crystal, symmetry, system, method, remark, result
HfZrO4, Pc, "Cr on Hf's site, polar orthorhombic phase, Hf and Zr in alternate (001) planes, charge 0, spin 1, about C1 symmetry, nucleus: O with 1 Cr at 1.79 Å, 1 Hf at 2.32 Å and 1 Zr at 2.32 Å, 1.79 Å from the atom with the most spin", HSE06, -, isotropic hyperfine interaction with the oxygen-17 nucleus 5.26 MHz; uniaxial hyperfine constant b of the oxygen-17 nucleus (A∥ = a + 2b) -7.82 MHz; electric quadrupole interaction constant eQV_zz/h of O-17 4.34 MHz; η 0.38; net spin within the atom's Voronoi cell -0.058 electrons; s-projected spin magnetization within the atom's PAW sphere -0.002 electrons
alpha-aluminium oxide, R3̄c, "Mg-Hf pair (Mg_{Al}–Hf_{Al}), charge +1, spin 1/2, about C1 symmetry, nucleus: O with 4 Al at 1.89 to 2.07 Å, 2.37 Å from the atom with the most spin", DD-PBE0 on HSE06 geometries, -, isotropic hyperfine interaction with the oxygen-17 nucleus -41.7 MHz; uniaxial hyperfine constant b of the oxygen-17 nucleus (A∥ = a + 2b) -47.2 MHz; electric quadrupole interaction constant eQV_zz/h of O-17 -3.20 MHz; net spin within the atom's Voronoi cell 0.277 electrons
monoclinic hafnium dioxide, P2₁/c, "vanadium substituting for Hf, charge -2, spin 3/2, about C1 symmetry, nucleus: O with 3 Hf at 2.09 to 2.21 Å and 1 V at 2.28 Å, 2.28 Å from the atom with the most spin", PBEsol on HSE06 geometries, -, isotropic hyperfine interaction with the oxygen-17 nucleus -1.73 MHz; uniaxial hyperfine constant b of the oxygen-17 nucleus (A∥ = a + 2b) 0.70 MHz; electric quadrupole interaction constant eQV_zz/h of O-17 0.41 MHz; net spin within the atom's Voronoi cell 0.037 electrons
MgO (magnesia), -, "Ti-F pair (Ti_{Mg}–F_{O}), charge 0, spin 3/2, about Cs symmetry, nucleus: O with 6 Mg at 2.09 to 2.14 Å, 4.58 Å from the atom with the most spin, mean of 2 alike", DD-PBE0 on HSE06 geometries, -, isotropic hyperfine interaction with the oxygen-17 nucleus -1.35 MHz; uniaxial hyperfine constant b of the oxygen-17 nucleus (A∥ = a + 2b) -0.17 MHz; electric quadrupole interaction constant eQV_zz/h of O-17 0.40 MHz; net spin within the atom's Voronoi cell 0.002 electrons
alpha-quartz germanium oxide, -, "N-N pair (N_{O}–N_{O}), charge -1, spin 1/2, about C1 symmetry, nucleus: O with 2 Ge at 1.74 to 1.76 Å, 2.88 Å from the atom with the most spin", HSE06, this charge is never the stable one, isotropic hyperfine interaction with the oxygen-17 nucleus -4.62 MHz; uniaxial hyperfine constant b of the oxygen-17 nucleus (A∥ = a + 2b) -1.08 MHz; electric quadrupole interaction constant eQV_zz/h of O-17 -7.42 MHz; η 0.60; net spin within the atom's Voronoi cell 0.005 electrons; s-projected spin magnetization within the atom's PAW sphere 0.001 electrons
zircon-type hafnium orthosilicate, -, "Ti-Si pair (Ti_{Hf}–Si_{Hf}), charge -1, spin 1/2, about Cs symmetry, nucleus: O with 2 Si at 1.64 to 1.69 Å, 2.84 Å from the atom with the most spin", DD-PBE0 on HSE06 geometries, -, isotropic hyperfine interaction with the oxygen-17 nucleus -9.01 MHz; uniaxial hyperfine constant b of the oxygen-17 nucleus (A∥ = a + 2b) -2.63 MHz; electric quadrupole interaction constant eQV_zz/h of O-17 -7.54 MHz; net spin within the atom's Voronoi cell 0.020 electrons
monoclinic zirconium oxide, P2₁/c, "Hf-C pair (Hf_{Zr}–C_{O}), charge +1, spin 1/2, on the O site with 3 Zr at a mean 2.09 Å, about C1 symmetry, nucleus: O with 1 C at 1.44 Å and 3 Zr at 2.23 to 2.24 Å, 1.44 Å from the atom with the most spin", DD-PBE0 on HSE06 geometries, -, isotropic hyperfine interaction with the oxygen-17 nucleus -9.42 MHz; uniaxial hyperfine constant b of the oxygen-17 nucleus (A∥ = a + 2b) -12.3 MHz; electric quadrupole interaction constant eQV_zz/h of O-17 -7.07 MHz; net spin within the atom's Voronoi cell 0.076 electrons
Ge (germanium), -, "O-N pair (Oᵢ–N_{Ge}), at the measured lattice, charge 0, spin 1/2, about C1 symmetry, nucleus: O with 2 Ge at 1.77 to 1.80 Å, part of the defect, 3.48 Å from the atom with the most spin", DD-PBE0 on HSE06 geometries, "rough, as it's sensitive to the k-mesh", isotropic hyperfine interaction with the oxygen-17 nucleus -3.28 MHz; uniaxial hyperfine constant b of the oxygen-17 nucleus (A∥ = a + 2b) -0.76 MHz
cubic yttrium(III) oxide, Ia3̄, "vacancy-F pair (V_{Y}–F_{O}), charge -1, spin 1/2, on the Y site with 6 O at a mean 2.28 Å, about C1 symmetry, nucleus: O with 3 Y at 2.15 to 2.21 Å, 3.19 Å from the atom with the most spin", HSE06, this charge is never the stable one, isotropic hyperfine interaction with the oxygen-17 nucleus -3.21 MHz; uniaxial hyperfine constant b of the oxygen-17 nucleus (A∥ = a + 2b) -3.94 MHz; electric quadrupole interaction constant eQV_zz/h of O-17 -1.38 MHz; η 0.15; net spin within the atom's Voronoi cell 0.022 electrons; s-projected spin magnetization within the atom's PAW sphere 0.001 electrons
wurtzite AlN, P63mc, "C on N's site next to O on N's site, charge +1, spin 1/2, about C1 symmetry, nucleus: O with 4 Al at 1.93 to 1.96 Å, part of the defect, 3.13 Å from the atom with the most spin", HSE06, -, isotropic hyperfine interaction with the oxygen-17 nucleus 1.76 MHz; uniaxial hyperfine constant b of the oxygen-17 nucleus (A∥ = a + 2b) -0.10 MHz; net spin within the atom's Voronoi cell -0.002 electrons; p contribution to the site's PAW-sphere spin magnetisation -0.001 electrons
zircon-type ZrSiO₄, -, "vacancy-P pair (V_{Zr}–P_{Si}), charge 0, spin 1/2, about C1 symmetry, nucleus: O with 1 Si at 1.63 Å and 2 Zr at 2.13 to 2.33 Å, 2.76 Å from the atom with the most spin", r2SCAN on HSE06 geometries, this charge is never the stable one; in a test radical the isotropic part was over 25% off the all-electron value, isotropic hyperfine interaction with the oxygen-17 nucleus -8.09 MHz; uniaxial hyperfine constant b of the oxygen-17 nucleus (A∥ = a + 2b) -7.33 MHz
monoclinic gallia, -, "Si-Li pair (Si_{Ga}–Li_{Ga}), charge 0, spin 1/2, on the Ga site with 4 O at a mean 1.84 Å and the Ga site with 4 O at a mean 1.84 Å, about C1 symmetry, nucleus: O with 3 Ga at 1.85 to 1.99 Å, 2.53 Å from the atom with the most spin", r2SCAN on HSE06 geometries, in a test radical the isotropic part was over 25% off the all-electron value, isotropic hyperfine interaction with the oxygen-17 nucleus -33.8 MHz; uniaxial hyperfine constant b of the oxygen-17 nucleus (A∥ = a + 2b) -24.5 MHz
low quartz (silicon dioxide), -, "Os substituting for Si, charge +2, spin 1, about C2 symmetry, nucleus: O with 2 Si at 1.59 to 1.64 Å, 3.52 Å from the atom with the most spin, mean of 2 alike", PBEsol on HSE06 geometries, the ground state is unsure, isotropic hyperfine interaction with the oxygen-17 nucleus -0.96 MHz; uniaxial hyperfine constant b of the oxygen-17 nucleus (A∥ = a + 2b) -0.56 MHz; electric quadrupole interaction constant eQV_zz/h of O-17 -4.95 MHz; net spin within the atom's Voronoi cell 0.005 electrons
rutile titania, P4₂/mnm, "Ni substituting for Ti, charge +1, spin 1/2, about C1 symmetry, nucleus: O with 3 Ti at 1.89 to 2.05 Å, 2.78 Å from the atom with the most spin, mean of 2 alike", DD-PBE0 on HSE06 geometries, this charge is never the stable one; the ground state is unsure, isotropic hyperfine interaction with the oxygen-17 nucleus -3.95 MHz; uniaxial hyperfine constant b of the oxygen-17 nucleus (A∥ = a + 2b) -4.80 MHz; electric quadrupole interaction constant eQV_zz/h of O-17 1.44 MHz; net spin within the atom's Voronoi cell 0.027 electrons